Simulation summary

At the DFT-PBEsol level, SnSi5C4Ge2 in P1, no. 1 shows a DOS near EF (about ±0.4 eV) of 0.193 states/eV per atom.
At the DFT-PBEsol level, a Zn-for-Al substitution in vanadium aluminum carbide MAX phase in P6_3/mmc, no. 194 (1 in 8) shows a DOS near EF (about ±0.4 eV) of 0.553 states/eV per atom.
According to RPBE+D3, CdSn5O6 in Pmm2 (remark: doubtful) has a DOS near EF (about ±0.4 eV) of 0.125 states/eV per atom.
At the DFT-r2SCAN level, Hf2TeSe3 in P-3m1, no. 164 (remark: doubtful: the average over energy may be far from the value at the Fermi level itself, and can even change the other way) shows a DOS near EF (about ±0.4 eV) of 0.063 states/eV per atom.
According to PBE+D3(BJ), a neutral Nb monovacancy in TaNbS3Se in P3m1, no. 156 (24-atom cell) has a DOS near EF (about ±0.4 eV) of 0.613 states/eV per atom.
According to DFT-PBEsol, Au5Sb in R32, no. 155 has a DOS near EF (about ±0.4 eV) of 0.283 states/eV per atom.
According to LAK, a Pb-for-Nb substitution in TaNbN2 in Pmma, no. 51 (1 in 8) has a DOS near EF (about ±0.4 eV) of 0.173 states/eV per atom.
According to DFT-PBE, a B-for-C substitution in Li2CSe3 in P6_3/mcm, no. 193 (25% B) (remark: doubtful) has a DOS near EF (about ±0.4 eV) of 0.242 states/eV per atom.
At the DFT-PBEsol level, a neutral La-on-Y antisite defect in LaYNi2C4 in Pmm2, no. 25 (32-atom cell) shows a DOS near EF (about ±0.4 eV) of 0.378 states/eV per atom.
At the DFT-r2SCAN level, TaNbMo2Al12 in Pmmm shows a DOS near EF (about ±0.4 eV) of 0.371 states/eV per atom.
At the DFT-r2SCAN level, a P-for-C substitution in Hf2TiCN2 in P3m1, no. 156 (1 in 4) shows a DOS near EF (about ±0.4 eV) of 0.285 states/eV per atom.
At the DFT-PBEsol level, Pt3Te2Se2S2 in P1, no. 1 (remark: doubtful) shows a DOS near EF (about ±0.4 eV) of 0.271 states/eV per atom.
At the DFT-PBE level, a neutral Ga monovacancy (4-fold site) in Ga2NAs in P3m1, no. 156 (36-atom cell) shows a DOS near EF (about ±0.4 eV) of 0.149 states/eV per atom.
At the DFT-PBEsol level, a neutral C-on-N antisite defect (site 1 of 6) in Hf6ZrTiC2N6 in Pm, no. 6 (32-atom cell) shows a DOS near EF (about ±0.4 eV) of 0.294 states/eV per atom.
At the DFT-PBEsol level, a neutral Sb-on-Li antisite defect (next to 3 In, 6 Li, 4 Na and 1 Sb) in Na2Li4InSb in R-3m, no. 166 (32-atom cell) shows a DOS near EF (about ±0.4 eV) of 0.254 states/eV per atom.
At the DFT-PBE level, a neutral Sn-on-Si antisite defect (site 4 of 4) in Si4GeSn3 in R3m, no. 160 (32-atom cell) shows a DOS near EF (about ±0.4 eV) of 0.060 states/eV per atom.
According to PBEsol+SOC, a Zr-for-Na substitution in NaCu2 in Fd-3m, no. 227 (1 in 8) has a DOS near EF (about ±0.4 eV) of 0.379 states/eV per atom.
At the DFT-PBEsol level, Ba2FeNbO6 in P4/mmm (remark: not the ground state) shows a DOS near EF (about ±0.4 eV) of 0.229 states/eV per atom, a spin polarization P close to the Fermi level of -35.53 % and a largest single-site spin moment (m_max) of 3.105 Bohr magnetons.
At the DFT-r2SCAN level, a Cd-for-Na substitution in NaPd3O4 in Pm-3n, no. 223 (1 in 4) (remark: doubtful) shows a DOS near EF (about ±0.4 eV) of 0.300 states/eV per atom.
According to LAK, a neutral Pb-on-Ga antisite in GaPb3 in P63/mmc (24-atom cell) has a DOS near EF (about ±0.4 eV) of 0.536 states/eV per atom.
At the DFT-PBE level, Hf2NbTi2C5 in R3m shows a DOS near EF (about ±0.4 eV) of 0.222 states/eV per atom.
According to vdW-DF-cx, C substituting for N (site 1 of 3) in HfZr5N6 in P-6m2 (16.7% C) has a DOS near EF (about ±0.4 eV) of 0.264 states/eV per atom.
At the DFT (LDA) level, Hf6O in P-31c, no. 163 shows a DOS near EF (about ±0.4 eV) of 0.633 states/eV per atom.
At the DFT-r2SCAN level, Ti2TaAlC2 in P63mc shows a DOS near EF (about ±0.4 eV) of 0.314 states/eV per atom.
At the DFT-r2SCAN level, Ni3O4 spinel shows a DOS near EF (about ±0.4 eV) of 0.601 states/eV per atom.
At the r2SCAN+SOC level, a Sb-for-S substitution (site 6 of 10) in a sheet of Hf2ZrNb2S10 (10% Sb) shows a DOS near EF (about ±0.4 eV) of 0.307 states/eV per atom.
According to PBE+D3(BJ), Cl substituting for S in PtSSe in P-3m1 (1 in 8) has a DOS near EF (about ±0.4 eV) of 0.271 states/eV per atom.
According to DFT-PBE, a Fe-for-Co substitution in Co2NiSi6 in P-3m1, no. 164 (25% Fe) has a DOS near EF (about ±0.4 eV) of 0.309 states/eV per atom.
At the DFT-PBEsol level, Ti8C5 in R-3m, no. 166 shows a DOS near EF (about ±0.4 eV) of 0.504 states/eV per atom.
According to DFT (LDA), a Zn-for-As substitution (site 2 of 2) in nickel arsenide in Cm, no. 8 (1 in 18) has a DOS near EF (about ±0.4 eV) of 0.522 states/eV per atom.
At the DFT-r2SCAN level, a Sn-for-Si substitution in ditantalum silicide in I4/mcm, no. 140 (25% Sn) shows a DOS near EF (about ±0.4 eV) of 0.549 states/eV per atom.
At the DFT-PBEsol level, a Zr-for-Ti substitution in TiCoAgAl in P4mm, no. 99 (under -3.6% of biaxial strain in the (001) plane, 1 in 8) shows a DOS near EF (about ±0.4 eV) of 0.747 states/eV per atom.